Simulation summary

a-SiO2 surface at a coverage of 4.1 OH/nm², band of the torsion of OH bonded to Si (mixed with the bend of OH bonded to Hf and Si; one mode per cell) at the reacting site before the step O-H* + (O)2HfCl2* → (O)3HfCl* + HCl (earlier: HfCl4 binds at O-H and loses Cl as HCl, then the grafted group loses Cl as HCl to another O-H), supercell cross-section 1.5 nm² / rev-vdW-DF2 (remark: such values missed their lab check in r2SCAN+rVV10; one small patch, and a learned potential made the glass) / vibrational frequency in the harmonic approximation: 477 cm⁻¹
otherwise H-covered Si(001)-2×1, band of the scissor of BH2 bonded to two Si (one mode per cell) at the reacting site after the step B2H6(g) → BH3* + BH3(g) (at the two atoms of one dimer (bare Si and bare Si)), 2.4 nm² cell / r²SCAN+rVV10 (remark: the product may have lower forms) / vibrational frequency in the harmonic approximation: 1059 cm⁻¹ / vibrational wavenumber in the harmonic approximation with hydrogen exchanged for deuterium: 791 cm⁻¹
2×1-reconstructed (100) face of germanium with each row consisting of identically oriented OH–Ge–Ge–H dimers, band of the wag of CH2 bonded to C and N (mixed with the umbrella of CH3 bonded to C; 3 modes per cell) at the reacting site after the step O-H* + Hf(NEtMe)4 → O-Hf(NEtMe)3* + HNEtMe, supercell cross-section 1.3 nm² / DFT-PBEsol (remark: the product may have lower forms) / intensity-weighted average harmonic wavenumber: 1313 cm⁻¹
GaN(0001), with OH on three in four of the top Ga atoms and H2O on the rest, band of the O-H stretch of hydrogen-bonded OH2 bonded to Ga (the 4th highest in wavenumber of 5 such; 2 modes per cell), 1.0 nm² cell / DFT-PBEsol (remark: the slab has an unscreened polarization field) / intensity-weighted average harmonic wavenumber: 2405 cm⁻¹
β-Ga2O3 (C2/m), N on O's site next to a vacancy of Ga, charge +3, at a 4-fold site of Ga and a 3-fold site of O, C1 but nearly Cs symmetry, local vibrational mode: the 3rd highest of 3, mostly of atoms other than the defect's N / HSE06 at r²SCAN's lattice (remark: its lab check passed, but had no case like this; the defect's name may not fit its relaxed structure) / vibrational frequency in the harmonic approximation: 986 cm⁻¹
hydroxylated m-HfO2(-111) (2.3 terminal OH and 2.3 μ-OH per nm²), band of the skeletal bend at Hf bonded to F and six O (mixed with the W-O stretch of O bonded to three Hf and W; the highest in wavenumber of 4 such; one mode per cell) at the reacting site after the step O-H* + WF6 → O-WF5* + HF, supercell cross-section 1.3 nm² / DFT-PBEsol (remark: such values missed their lab check in r2SCAN+rVV10; the product may have lower forms) / vibrational frequency in the harmonic approximation: 604 cm⁻¹
zinc blende Si0.5Ge0.5, H–O complex (H_i–O_i), an ordered alloy, charge +1, C1 symmetry, local vibrational mode: the 3rd highest of 5 found about its light atoms / HSE06 at r²SCAN's lattice (remark: further local modes may be missing) / harmonic wavenumber for a supercell of 64 lattice sites with single-k-point sampling: 756 cm⁻¹
β-trisilicon tetranitride (P6_3/m), C–P complex (C_Si–P_Si), charge -3, C1 symmetry, local vibrational mode: the highest of 5 found about its light atoms, mainly a stretch of N-P / PBEsol at r²SCAN's lattice (remark: the defect has a further local mode, which wasn't calculated; further local modes may be missing) / vibrational frequency in the harmonic approximation: 1365 cm⁻¹
uncovered (110) face of molybdenum, band of the wag of CH2 bonded to C and S (mixed with the rock of CH3 bonded to C; one mode per cell) at the reacting site after the step EtSH → SEt* + H* (EtSH dissociates at a bond to H), supercell cross-section 1.1 nm² / DFT-PBEsol (remark: such values missed their lab check in r2SCAN+rVV10; the product may have lower forms) / vibrational frequency in the harmonic approximation: 1181 cm⁻¹
gaseous POCl, name: chlorooxophosphorus / ωB97X-D3(BJ) / harmonic frequency 1 of 3 (lowest to highest): 320 cm⁻¹ / harmonic frequency 2 of 3 (lowest to highest): 525 cm⁻¹ / harmonic frequency 3 of 3 (lowest to highest): 1334 cm⁻¹
hexagonal lanthanum(III) oxide (P-3m1), Zr–O complex (Zr_La–O_i), charge -1, C3 but nearly C3v symmetry, local vibrational mode: the 2nd highest of 2, mostly of atoms other than the defect's O / RPBE at r²SCAN's lattice (remark: its lab check passed, but had no case like this) / vibrational frequency in the harmonic approximation: 602 cm⁻¹
gaseous ScCl2, name: scandium dichloride / ωB97X-D3(BJ) / harmonic frequency 1 of 4 (lowest to highest): 41 cm⁻¹ / harmonic frequency 2 of 4 (lowest to highest): 43 cm⁻¹ / harmonic frequency 3 of 4 (lowest to highest): 314 cm⁻¹ / harmonic frequency 4 of 4 (lowest to highest): 458 cm⁻¹